{"compound": "a Ga vacancy near the interface of amorphous Al2O3 on amorphous InGa3Zn2O8", "system": "2.2 Å into the amorphous InGa3Zn2O8 from interface 1", "method": "hybrid DFT (HSE06)", "remark": "one site in one model; a metastable level; the glass itself may hold the carrier; the defect moves or rebonds away from this site; includes a wider rearrangement of the stack; this method missed its lab check", "transition level above valence band of amorphous InGa3Zn2O8 (-1/-2) [eV]": 2.10}
{"compound": "interstitial H near the interface of amorphous HfO2 on amorphous InGa3Zn2O8", "system": "4.9 Å into the amorphous InGa3Zn2O8 from interface 1, bonded to 1 O at charge +1, bonded to 1 Ga + 1 Zn at charge -1", "method": "TASK", "remark": "one site in one model; one charge is only metastable; a charge may be bound only by the small cell; its depth differs with its charge; the same calculation in HSE06 missed its lab check", "transition level above valence band of amorphous InGa3Zn2O8 (+1/0) [eV]": 5.23}